DFT results

LaTa2Ru3 [P4/mmm, No. 123] by r2SCAN → La-5d N(E_F) per eV per La atom 0.94, La-4f N(E_F) per eV per La atom 0.16, Ta-5d N(E_F) per eV per Ta atom 0.39, Ru-4d N(E_F) per eV per Ru atom 0.37
LaAuZnGa2 [I-4m2] by r2SCAN → average volume per atom 20.2 Å3/atom